First-principles data

SCAN+rVV10 gives Mg substituting for Ag in AgBi2O3F [P21/m] (1 in 4) a calculated largest gap near E_F of 1.558 eV and a calculated energy gap between occupied and unoccupied states of 0.000 eV.

vdW-DF2 predicts that neutral V_Ni (next to 9 Co and 3 Ni) in Co13Ni3 [Amm2] (32-atom cell) has a density of states N(E) averaged over approximately E_F ± 0.4 eV of 1.116 states/eV per atom, a near-E_F spin polarization of -53.62 %, a net spin magnetization integrated over the cell of 44.03 Bohr magnetons and a largest local spin magnetic moment μ_spin of 1.638 Bohr magnetons.